First-principles data

## GaLiAg2F6 (Fm-3m), in the K2LiGaF6 lattice
r2SCAN results
remark: without LO-TO splitting
highest Γ-point phonon frequency: 535 1/cm